## alpha-gallium(III) nitride, (Ca$_\text{Ga}$ + Mn$_\text{Ga}$) complex, charge +1, spin 1, about Cs symmetry, nucleus: Mn with 4 N at 1.73 to 1.83 Å, part of the defect and with the most spin
HSE06 results
remark: transition-metal guests' couplings missed their lab check; the orbital term is left out, and may be large
isotropic ⁵⁵Mn hyperfine coupling a: -71.0 MHz
axial ⁵⁵Mn hyperfine coupling b (A∥ = a + 2b): 14.9 MHz

## amorphous In-Zn oxide (In:Zn = 2:1), In atom (bonded to 5 O; 3.09 Å from the defect) at an O vacancy holding one H (charge +1; as H on metal; the missing O was bonded to 3 In; nearest metals In at 2.0 Å, In at 2.3 Å, In at 2.4 Å, In at 3.1 Å and In at 3.2 Å)
r2SCAN results
remark: such values missed their lab check, which had only other elements; a learned potential made the glass; the structure isn't a minimum in HSE06
quadrupole coupling C_Q of ¹¹⁵In: 131 MHz
field-gradient asymmetry η: 0.21

## (101)-oriented alpha-cristobalite SiO$_2$ with 4.9 Q3 Si-OH surface sites per nm², band of the O-H stretch of weakly hydrogen-bonded OH bonded to Si (the higher in wavenumber of 2 such; 3 modes per cell) at the reacting site before the step O-HfCl3* + Me2NNH2 → O-HfCl2(NHNMe2)* + HCl (earlier: HfCl4 binds at O-H and loses Cl as HCl), lateral cell size 1.6 nm²
r2SCAN+rVV10 results
remark: such values missed their lab check in r2SCAN+rVV10; rough for a hydrogen-bonded group
anharmonic wavenumber (Morse estimate): 3581 cm-1

## bixbyite indium sesquioxide (Ia-3, no. 206), (V$_\text{In}$ + V$_\text{O}$) complex, 6-fold O-coordinated In site, mean distance 2.19 Å, total magnetic moment 2 μB for q = +3 and 1 μB for q = +2
DD-r2SCAN results
remark: the same atoms are lower as another defect; the host also self-traps holes; such barriers missed their lab check, and real ones can be far lower
classical capture barrier from the configuration-coordinate curves (hole capture at charge +2): 0.01 eV
Marcus capture barrier (hole capture at charge +2): 0.01 eV

## 2H-aluminium nitride, (Ga$_\text{Al}$ + N$_\text{i}$) complex, charge +1, spin 1, about Cs symmetry, nucleus: N with 4 Al at 1.84 to 1.91 Å, 3.63 Å from the atom with the most spin, mean of 2 alike
HSE06 results
net p spin on the atom (in its PAW sphere): 0.018 electrons

## a Ga dangling bond (backed by two Sb and one O) near the interface of Al2O3 on Ga-terminated GaSb(001), 0.2 Å into the GaSb from interface 1, the upper cation-terminated (001) face of GaSb against Al2O3, total charge 0, reaction: Ga• + HF → Ga-F + H
RPBE results
remark: one path at one site in one model; the released atom ends up bonded, not free; an end point may not be fully relaxed; a higher saddle may be missing; more than one step, with one saddle converged; the path dips below its end; the products have a lower arrangement; not checked against measurements
reverse barrier: 0.61 eV

## cubic scandium(III) oxide, (F$_\text{O}$ + N$_\text{O}$) complex, lowest formation energy configuration for each q
DD-r2SCAN results
remark: not checked against measurements
relaxation volume (charge +1, Fermi level at the valence band top): 3.5 Å³
relaxation volume (charge +1, Fermi level at the conduction band bottom): 4.8 Å³

## Si vacancy defect near the (001) Si/Si$_2$N$_2$O interface, z = 3.5 Å into Si, with z = 0 at interface 1
HISS results
remark: one site in one model; a broken-symmetry spin state; the same calculation in HSE06 missed its lab check
transition level above valence band of Si (+1/0): 0.14 eV

## an O vacancy with added 2 H near the interface of amorphous Al2O3 on amorphous SiO2, 2.6 Å into the amorphous Al2O3 from interface 1
HISS results
remark: one site in one model; the passivant doesn't stay bonded at the defect; includes a wider rearrangement of the stack; an unsure charge correction; the same calculation in HSE06 missed its lab check
transition level above valence band of amorphous Al2O3 (+4/+2): 2.48 eV

## Mg1 O2 Zn1 (Pmc2$_1$, no. 26), Pd$_\text{Zn}$, ordered phase of the alloy
HSE06 results
distance from the Pd atom to its nearest neighbour, O (charge +2): 1.99 Å
displacement of the Pd atom from the lattice site (charge +2): 0.29 Å
distance from the Pd atom to its nearest neighbour, O (charge +1): 2.03 Å
displacement of the Pd atom from the lattice site (charge +1): 0.07 Å
distance from the Pd atom to its nearest neighbour, O (charge 0): 2.12 Å
displacement of the Pd atom from the lattice site (charge 0): 0.15 Å

## gaseous YEt2(OH), name: diethyl(hydroxo)yttrium
ωB97M-V//ωB97X-D3(BJ) results
Y 5s share of the extra electron's orbital in the rearranged anion: 40 %
Y 4d share of the extra electron's orbital in the rearranged anion: 18 %
share of the extra electron's orbital in the rearranged anion that lies outside the free atoms' occupied shells: 35 %
root-mean-square radius of the extra electron's orbital in the rearranged anion: 2.9 Å

## reaction H2* + I* → HI* + H* on Al-terminated D023-ZrAl3(110)
r2SCAN+rVV10//rev-vdW-DF2 results
remark: not checked against measurements
reaction energy (each species adsorbed separately): 1.44 eV

## NH$_3$-assisted hydrolysis of the B-O bond in BF$_2$-OSi(OH)$_3$ (a borosilicate glass cluster model) in aqueous solution, 3 extra explicit H2O, [etchant] = 1 M, associative pathway
LC-ωPBE-D3(BJ)/SMD//B3LYP-D4 results
remark: this method missed its lab check; rough, as its top isn't a saddle
Gibbs energy barrier at 25 °C (largest rise from the reactants or any minimum reached first): 87.1 kJ/mol
log10 of the Eyring rate per bond in s⁻¹ (25 °C, 1 mol/L of etchant): -2.5

## Mo(PF3)6 adsorbed on Mo/Si-terminated tetragonal MoSi2(110)
rev-vdW-DF2 results
zero-point energy change on adsorption: 0.01 eV
net Bader charge on the adsorbate: -0.14 e
work function change on adsorption (one adsorbate per 1.61 nm²): -0.25 eV
highest harmonic wavenumber of the adsorbate: 908 cm-1

## c-elemental silicon, (Pt$_\text{Si}$ + C$_\text{i}$) complex, net magnetization 1 μB (q = +1), 0 μB (q = 0), metastable geometry for q = +1
HSE06 results
remark: the same atoms are lower as another defect; the spin is unsure; such values missed their lab check
emission width at 0 K (electron capture at charge +1): 0.10 eV

## bare monoclinic HfO2(001), F atom (bonded to W, and to 2 Hf of the surface; one of 2 alike) of intact adsorbed WF6, coverage 0.95 per nm²
r2SCAN ΔSCF on r2SCAN+rVV10 geometries results
remark: not checked against measurements; the surface is metastable, as it has a lower form; at best metastable, as a reacted form is lower; a bond of the surface opens
core-level F 1s binding-energy shift (relative to F bonded to W in gaseous WF6): -1.42 eV
initial-state part of the F 1s shift (relative to F bonded to W in gaseous WF6): -0.09 eV
final-state (screening) part of the F 1s shift (relative to F bonded to W in gaseous WF6): -1.33 eV